DFT results

Within transition-state theory on RPBE with PBEsol's prefactor, a single In adatom at a close-packed step of Nb(110) (remark: the same calculation in r2SCAN+rVV10 missed its lab check on barriers; the slab's magnetism may be an artefact) is found to have a Γ_hop per path for step descent at 25 °C of 18000 s⁻¹, a Γ_hop per path for step descent at 100 °C of 730000 s⁻¹, a Γ_hop per path for step descent at 250 °C of 5e+07 s⁻¹ and a Γ_hop per path for step descent at 400 °C of 5.1e+08 s⁻¹.
Within transition-state theory on PBEsol, a single Au adatom at an A step (with a square microfacet) of Pt(111) (remark: the same calculation in r2SCAN+rVV10 missed its lab check on barriers) is found to have a Γ_hop per path for step descent at 25 °C of 8.7e+08 s⁻¹, a Γ_hop per path for step descent at 100 °C of 3.6e+09 s⁻¹, a Γ_hop per path for step descent at 250 °C of 1.8e+10 s⁻¹ and a Γ_hop per path for step descent at 400 °C of 4.5e+10 s⁻¹.
Cu/Ag(111) (single adatom, B step, triangular microfacet) was studied in transition-state theory on RPBE with r2SCAN+rVV10's prefactor (remark: the same calculation in r2SCAN+rVV10 missed its lab check on barriers), where its Γ_hop per path for step descent at 25 °C equals 1e+07 s⁻¹, its Γ_hop per path for step descent at 100 °C equals 1.2e+08 s⁻¹, its Γ_hop per path for step descent at 250 °C equals 2e+09 s⁻¹ and its Γ_hop per path for step descent at 400 °C equals 9.6e+09 s⁻¹.
Within transition-state theory on RPBE with r2SCAN+rVV10's prefactor, a single Nb atom adsorbed at a close-packed step of W(110) (remark: the same calculation in r2SCAN+rVV10 missed its lab check on barriers) is found to have a Γ_hop per path for step descent at 25 °C of 6.8e-19 s⁻¹, a Γ_hop per path for step descent at 100 °C of 9.8e-13 s⁻¹, a Γ_hop per path for step descent at 250 °C of 1e-05 s⁻¹ and a Γ_hop per path for step descent at 400 °C of 0.079 s⁻¹.
a single In adatom at a B step (with a triangular microfacet) of Rh(111) was studied in transition-state theory on RPBE with PBEsol's prefactor (remark: the same calculation in r2SCAN+rVV10 missed its lab check on barriers), where its Γ_hop per path for step descent at 25 °C equals 2e+07 s⁻¹, its Γ_hop per path for step descent at 100 °C equals 1.8e+08 s⁻¹, its Γ_hop per path for step descent at 250 °C equals 2.2e+09 s⁻¹ and its Γ_hop per path for step descent at 400 °C equals 8.8e+09 s⁻¹.
Within transition-state theory on PBEsol with r2SCAN+rVV10's prefactor, a single Bi atom adsorbed at a close-packed step of Ir(100) (remark: the same calculation in r2SCAN+rVV10 missed its lab check on barriers) is found to have a Γ_hop per path for step descent at 25 °C of 6.1e-10 s⁻¹, a Γ_hop per path for step descent at 100 °C of 1.3e-05 s⁻¹, a Γ_hop per path for step descent at 250 °C of 1.0 s⁻¹ and a Γ_hop per path for step descent at 400 °C of 560 s⁻¹.
Ru/Os(0001) (single adatom, B step, triangular microfacet) was studied in transition-state theory on r2SCAN+rVV10 (remark: this method missed its lab check on barriers; functionals disagree on its spin), where its Γ_hop per path for step descent at 25 °C equals 890000 s⁻¹, its Γ_hop per path for step descent at 100 °C equals 1.7e+07 s⁻¹, its Γ_hop per path for step descent at 250 °C equals 4.7e+08 s⁻¹ and its Γ_hop per path for step descent at 400 °C equals 3e+09 s⁻¹.
Within transition-state theory on PBEsol with r2SCAN+rVV10's prefactor, a single Rh adatom at an A step (with a square microfacet) of Au(111) (remark: the same calculation in r2SCAN+rVV10 missed its lab check on barriers; the adatom is metastable, as it's lower once it enters or rearranges the surface) is found to have a Γ_hop per path for step descent at 25 °C of 0.088 s⁻¹, a Γ_hop per path for step descent at 100 °C of 42 s⁻¹, a Γ_hop per path for step descent at 250 °C of 48000 s⁻¹ and a Γ_hop per path for step descent at 400 °C of 2.4e+06 s⁻¹.